Calculated properties

Sr3Al2Si2 (Immm), (010) surface, 4.8 Å film | HSE06 | average DOS within approximately ±0.2 eV of the Fermi level: 0.824 states/eV per atom
Hg4PbSe5(100) slab (Imm2), 8.8 Å film | HSE06 | surface energy per unit area: 0.13 J/m2